{"compound": "ruthenium aluminide (RuAl)", "space_group": "Pm-3m", "system": "pair of substitutional titanium (replacing aluminum) and interstitial oxygen atoms, CsCl prototype, 108-site supercell, pair distance 1.92 Å, no common host neighbour, O coordinated by 1 Al", "method": "DFT-r2SCAN", "remark": "not checked against measurements", "binding energy Eb (positive values indicate an attractive interaction) [eV]": 0.243}
{"compound": "Co(acac)2 adsorbed on Al/Co-terminated CoAl(110) precovered with 5.0 CH3 per nm²", "system": "1.6 nm² cell, acac: acetylacetonate", "method": "optB88-vdW//rev-vdW-DF2", "remark": "the same calculation in rev-vdW-DF2 missed its lab check on clean surfaces; the program warned about an electronic state; it binds differently on the clean surface", "ΔE_ads relative to the clean surface (positive = weaker adsorption) [eV]": 1.71}
{"compound": "bare Nb(110)", "system": "ordered monolayer of the phosphonic acid C6H7O3P (R-PO(OH)2 → RPO3H* + ½ H2, R = phenyl), 5.21 molecules per nm², 2 per cell", "method": "BEEF-vdW on rev-vdW-DF2 geometries", "remark": "not checked against measurements; a packing that reacted further is lower, so the layer may not last", "average reaction energy per adsorbate (uncoated surface and gas as reference, negative = favourable) [eV]": -1.99}
{"compound": "solution-phase equilibrium C5H7O2⁻ + [Ba(H2O)9]²⁺ ⇌ [Ba(C5H7O2)(H2O)7]⁺ + 2 H2O (solvent: water)", "system": "ligand, in any protonation state: acetylacetonate", "method": "ωB97M-V/SMD//B3LYP-D4 with no outer waters", "remark": "this method missed its lab check; the method's mean absolute error on like measurements is 9.3 log units", "log10 of the stability constant at 25 °C": 5.1, "ΔrG⦵(25 °C) [kJ mol⁻¹]": -28.9}
{"compound": "Al at the Σ19 (331)[1-10] symmetric tilt grain boundary in fcc Cu", "system": "0.9 solute atoms per nm²", "method": "RPBE", "remark": "the same calculation in r2SCAN missed its lab check", "impurity segregation energy at its preferred segregation site, relative to its preferred site in bulk copper (negative if bound) [eV]": -0.06}
{"compound": "interstitial H at the coincidence interface of Al-terminated θ-CuAl2(001) with Ti(0001)", "system": "one solute atom per 1.08 nm², with Ti strained 0.1% and -3.6% to fit a 3:15 surface-cell match at 15° rotation", "method": "DFT-PBEsol", "remark": "the same calculation in r2SCAN missed its lab check; an idealized interface, with no sites tried inside the Ti; the partner has distorted; the interface was relaxed in a higher electronic state; the conductor would break within itself first; the fracture surfaces are metastable", "Rice-Wang embrittlement energy per solute atom, signed negative for embrittlers and positive for cohesion enhancers, solute ending up on the Ti fracture surface [eV]": -0.22}
{"compound": "AlN(10-10), with one OH on each top Al and one H on each top N", "system": "C atom (bonded to 3 H and Al; one of 2 alike) of intact adsorbed AlMe2Cl, coverage 1.08 per nm²", "method": "r²SCAN ΔSCF on r²SCAN+rVV10 geometries", "remark": "its lab check passed, but had no case like this; the surface is metastable, as it has a lower form", "C 1s core-level binding energy (CLBE, from the surface's pre-adsorption vacuum level, aligned to one measured peak) [eV]": 287.84}
{"compound": "α-cristobalite SiO2(101) with a single-silanol density of 4.9 nm⁻²", "system": "reaction O-Zr(NEtMe)3* → O-ZrH(NEtMe)2* + MeN=CHMe (β-hydride elimination; following O-H* + Zr(NEtMe)4 → O-Zr(NEtMe)3* + HNEtMe; the grafted Zr is bonded to one O and one OH of the surface), cell area 1.63 nm²", "method": "r²SCAN+rVV10", "newly formed Zr–H bond distance in the final state [Å]": 1.96}
{"compound": "strontium fluoride (SrF2)", "space_group": "Fm-3m", "system": "CaF2 prototype, tensile axis ∥ [100], all other σij = 0", "method": "DFT-r2SCAN", "remark": "past the first instability in r2SCAN", "d(F–F) (most elongated F–F bond, tensile strain ε = 17.5%) [Å]": 3.401, "d(F–F) (most elongated F–F bond, tensile strain ε = 20%) [Å]": 3.473, "d(F–F) (most elongated F–F bond, tensile strain ε = 22.5%) [Å]": 3.546, "d(F–F) (most elongated F–F bond, tensile strain ε = 25%) [Å]": 3.618, "d(F–F) (most elongated F–F bond, tensile strain ε = 27.5%) [Å]": 3.690, "d(F–F) (most elongated F–F bond, tensile strain ε = 30%) [Å]": 3.763}
{"compound": "amorphous mixed oxide of indium, gallium and zinc in the atomic proportions 5:1:6", "system": "Ga atom (neighbours O at 1.84, 1.88, 1.88, 2.00 and 2.08 Å; nearest metal Zn at 2.98 Å), non-defective cell, melt-quench realization 5", "method": "LAK ΔSCF on r²SCAN geometries", "remark": "not checked against measurements; a learned potential made the glass", "ΔEB(Ga 2p) with respect to the pristine-film Ga average [eV]": -0.35}
{"compound": "clean (100)-oriented TiN surface", "system": "reacted SF4 (split into FS (on Ti) and 3 × F (on Ti)), adsorbed at a surface density of 0.86 × 10¹⁴ per cm²", "method": "r²SCAN on r²SCAN+rVV10 geometries", "remark": "other products may be lower", "WF after adsorption [eV]": 4.85}
{"compound": "surface reaction SiI3(a) → SiI2(a) + I(a) on the Si termination of HfSi(210) (unit cell axes b < c < a)", "method": "harmonic transition-state theory on RPBE//rev-vdW-DF2", "remark": "an adsorbate has partly split; further bonds break past the saddle", "log10 kf(200 °C) in s⁻¹": 12.2, "log10 kf(300 °C) in s⁻¹": 12.2, "log10 kf(400 °C) in s⁻¹": 12.2}
{"compound": "amorphous In-Ga-Zn oxide (In:Ga:Zn = 4:1:1)", "system": "O atom (bonded to 3 In; to 3 In and 1 Ga without the defect; 2.73 Å from the defect) at an O vacancy holding one H (charge -1; as H on metal; the missing O was bonded to 1 In and 2 Ga; nearest metals Ga at 1.6 Å, In at 1.7 Å, Ga at 2.1 Å, In at 3.5 Å and In at 3.6 Å)", "method": "LAK on r²SCAN geometries", "remark": "such values missed their lab check; a learned potential made the glass; it may ionize in a larger cell; metals trap two of the electrons, and in HSE06 such forms are almost never as stable as charge +1", "oxygen-17 quadrupolar coupling C_Q [MHz]": 2.54}
{"compound": "Si-site B complexed with H in the vicinity of the Si(001)–Si3N4 interface", "system": "distance from interface 1 into the Si: 9.3 Å", "method": "TASK", "remark": "one site in one model; shallow levels aren't counted", "equilibrium charge state for any Fermi level position in the Si gap [e]": 0.00}
{"compound": "reaction 15 NiSi2(s) + Ni(EtCp)2(g) → 16 NiSi(s) + 14 SiC(s) + 9 H2(g)", "method": "r²SCAN+rVV10//rev-vdW-DF2", "remark": "this method missed its lab check, putting depositions too far uphill", "electronic energy change of the reaction, ΔE [eV]": -8.69, "ΔG_rxn (200 °C, each gas at 1 bar) [eV]": -13.90, "ΔG_rxn (300 °C, each gas at 1 bar) [eV]": -14.57, "ΔG_rxn (400 °C, each gas at 1 bar) [eV]": -15.25}
{"compound": "cubic yttrium oxide", "space_group": "Ia-3", "system": "missing Y atom adjacent to H at an interstitial site, charge -1, spin 1/2, on the Y site with 6 O at a mean 2.28 Å, about C1 symmetry, nucleus: O with 4 Y at 2.28 to 2.35 Å, 2.81 Å from the atom with the most spin", "method": "PBEsol on HSE06 geometries", "remark": "this charge is never the stable one; the sign means little, as η is near 1", "CQ(¹⁷O) [MHz]": 1.30}
{"compound": "NO/Si0.5Ge0.5(100) with OH bonded to the dimer Si and H bonded to the dimer Ge, alternating from side to side along the row", "system": "molecularly adsorbed at 0.82 per nm²", "method": "RPBE-D3//r²SCAN+rVV10", "remark": "not checked against measurements; one random arrangement of the alloy; at best metastable, as a reacted form is lower in r2SCAN+rVV10", "adsorbate binding energy Eb (more negative = stronger binding) [eV]": -0.18}
{"compound": "Pt2Si", "space_group": "I4/mmm", "system": "free-standing 3.08 nm thick (001) film, 21 atomic layers, both faces Si-terminated, 300 K, current along [110]", "method": "PBEsol + non-self-consistent spin-orbit coupling on rescaled r²SCAN geometries", "remark": "not checked against measurements", "ballistic conductance per width G/W at -0.2 eV relative to the Fermi level [G₀/nm]": 15.4, "ballistic conductance per width G/W at -0.1 eV relative to the Fermi level [G₀/nm]": 15.9, "ballistic conductance per width G/W at +0.1 eV relative to the Fermi level [G₀/nm]": 13.7, "ballistic conductance per width G/W at +0.2 eV relative to the Fermi level [G₀/nm]": 14.3}
{"compound": "a shorted capacitor of wurtzite AlN (0001) between Pt(111) electrodes", "system": "8 cation planes thick, fcc Pt strained to fit the film, abrupt single-domain model, with 1/3 H added for each outermost cation at its top interface, polarized away from the top interface, at the interface that the polarization points away from", "method": "r²SCAN+rVV10", "remark": "not checked against measurements; an electrode reconstructed", "maximum protrusion of film nitrogen beyond the film's outermost cations [Å]": 0.58}
{"compound": "Cd-substituted SiGe (F-43m, 1.56% Cd occupancy on the Si site, 3.7×10²⁰ cm⁻³)", "system": "chemically ordered alloy, periodic neutral impurities, r2SCAN lattice of the undoped host, spin-orbit coupling neglected", "method": "TASK on r²SCAN geometries", "remark": "not checked against measurements; its carriers are neither clearly free nor bound; the valence band edge is ill-defined", "calculated mean height above the valence band edge of the minority-spin impurity band in the forbidden gap [eV]": 0.12, "calculated lowest energy of the in-gap impurity band in the minority-spin channel with respect to the valence band edge [eV]": -0.04, "calculated E_top − E_VBM of the minority-spin in-gap impurity band [eV]": 0.32, "fractional occupancy of the in-gap impurity band in the minority-spin channel [%]": 38, "Cd character of the minority-spin in-gap impurity band [%]": 12, "percentage of the dopant-induced minority-spin band in the gap residing on the atoms next to cadmium [%]": 30}
{"compound": "1T-hafnium disulfide", "space_group": "P-3m1", "system": "C incorporated on the Hf sublattice", "method": "DFT-HSE06", "transition level ε(+2/0) measured from the VBM [eV]": 0.41, "transition level ε(+2/0) measured down from the CBM [eV]": 1.45, "transition level ε(0/-2) measured from the VBM [eV]": 1.55, "transition level ε(0/-2) measured down from the CBM [eV]": 0.31}
{"compound": "CH3CH(CH3)OH* → CH3C(CH3)OH* + H* on Rh(111) precovered with 9.9 F/nm²", "system": "supercell area of 1.01 nm²", "method": "harmonic transition-state theory on optB88-vdW//rev-vdW-DF2", "remark": "the same calculation in rev-vdW-DF2 missed its lab check on clean surfaces' barriers; the barrier may be too high, as the path starts above the reactants' lowest state; any barrier to entering the layer is left out; only an estimate, as no saddle converged; may be too fast, as any rise to the separated fragments isn't counted", "log10 of the reactive sticking probability at 300 °C, assuming no blocking by the layer": -0.5}
{"compound": "a-SiO2 on a-InGaZnO4", "system": "Zn atom (bonded to 4 O at 1.94 to 2.22 Å and 1 Cl at 2.43 Å; bonded to the added Cl; 0.2 Å into the amorphous InGaZnO4 from the interface) at an O vacancy with added Cl (charge +1; 2.5 Å into the amorphous InGaZnO4 from the interface) in a stack", "method": "r²SCAN ΔSCF on HSE06 geometries", "remark": "atoms' shifts narrowly missed their lab check; one small model of the interface; includes a wider rearrangement of the stack", "ΔBE (Zn 2p, same atom, with defect minus without) [eV]": 0.69}
{"compound": "germanium-I", "system": "P on a lattice site adjacent to S on a lattice site, using measured cell parameters, net charge +1", "method": "DFT-r2SCAN", "remark": "such values missed their lab check; one k-point can split like atoms by about 0.3 eV", "initial-state Ge 2p core-level binding energy shift relative to the pristine crystal for an atom 3.0 Å from the defect center [eV]": 0.80, "ΔEB(Ge 2p) relative to the perfect crystal (initial state, mean of 2 atoms 3.1 Å from the defect centre) [eV]": 0.81, "ΔEB(Ge 2p) relative to the perfect crystal (initial state, mean of 3 atoms 3.2 Å from the defect centre) [eV]": 0.30, "ΔEB(Ge 2p) relative to the perfect crystal (initial state, mean of 4 atoms 4.1 Å from the defect centre) [eV]": 0.31, "ΔEB(Ge 2p) relative to the perfect crystal (initial state, mean of 5 atoms 4.2 Å from the defect centre) [eV]": 0.23, "ΔEB(Ge 2p) relative to the perfect crystal (initial state, mean of 3 atoms 5.0 Å from the defect centre) [eV]": 0.15}